First-principles data

1. ZnEt2 adsorbed on amorphous Si2N2O with 1.7 NH2, 3.4 OH and 3.4 NH per nm², coverage 0.85 × 10¹⁴ cm⁻², molecular state: r2SCAN+rVV10 (remark: one small patch, and a learned potential made the glass; the surface is metastable, as it has a lower form) shortest nonbonded distance from adsorbate Zn to surface N 2.67 Å, largest change in Zn-C bond length on adsorption 0.024 Å